Computed values

Ta2Ni2Ir [#127] by r2SCAN meta-GGA → colour CIELAB (L*) 76, colour CIELAB (a*) 2, colour CIELAB (b*) -1, colour CIELAB (C*) 2
Mg2Ag6In [#136] by r2SCAN meta-GGA → colour CIELAB (L*) 88, colour CIELAB (a*) 2, colour CIELAB (b*) 1, colour CIELAB (C*) 2
EuRh2Ge2 [I4/mmm] by r2SCAN meta-GGA → colour CIELAB (L*) 73, colour CIELAB (a*) 4, colour CIELAB (b*) 4, colour CIELAB (C*) 6
Ag4Zn4Ga [#139] by r2SCAN meta-GGA → colour CIELAB (L*) 90, colour CIELAB (a*) 0.00, colour CIELAB (b*) 0.00, colour CIELAB (C*) 0.00
MgNi4Ga8 [#139] by r2SCAN meta-GGA → colour CIELAB (L*) 79, colour CIELAB (a*) 2, colour CIELAB (b*) 2, colour CIELAB (C*) 3
BaPd2Al [#59] by r2SCAN meta-GGA → colour CIELAB (L*) 79, colour CIELAB (a*) 4, colour CIELAB (b*) 12, colour CIELAB (C*) 12
ScMgIr4Ga2 [#123] by r2SCAN meta-GGA → colour CIELAB (L*) 76, colour CIELAB (a*) -4, colour CIELAB (b*) 0.00, colour CIELAB (C*) 4
La8Au2Zn [#12] by r2SCAN meta-GGA → colour CIELAB (L*) 86, colour CIELAB (a*) 0.00, colour CIELAB (b*) 2, colour CIELAB (C*) 2
Ag6Ga5Al [#12] by r2SCAN meta-GGA → colour CIELAB (L*) 92, colour CIELAB (a*) -1, colour CIELAB (b*) 0.00, colour CIELAB (C*) 1
Fe2CoB2 [#127] by r2SCAN meta-GGA → colour CIELAB (L*) 77, colour CIELAB (a*) 0.00, colour CIELAB (b*) 0.00, colour CIELAB (C*) 0.00
TiTe2 [#186] by r2SCAN+rVV10 → colour CIELAB (L*) 65, colour CIELAB (a*) -3, colour CIELAB (b*) -2, colour CIELAB (C*) 4
NbFe4P2 [P42/mnm] by r2SCAN meta-GGA → colour CIELAB (L*) 79, colour CIELAB (a*) -2, colour CIELAB (b*) 2, colour CIELAB (C*) 3
MgPdPt3 [#11] by r2SCAN meta-GGA → colour CIELAB (L*) 84, colour CIELAB (a*) 0.00, colour CIELAB (b*) 2, colour CIELAB (C*) 2
BaIrZn2 [#63] by r2SCAN meta-GGA → colour CIELAB (L*) 78, colour CIELAB (a*) 1, colour CIELAB (b*) 3, colour CIELAB (C*) 4
Zr5PdZn4 [#123] by r2SCAN meta-GGA → colour CIELAB (L*) 80, colour CIELAB (a*) -3, colour CIELAB (b*) 5, colour CIELAB (C*) 5
Sc2OsGa [#123] by r2SCAN meta-GGA → colour CIELAB (L*) 79, colour CIELAB (a*) 0.00, colour CIELAB (b*) 5, colour CIELAB (C*) 5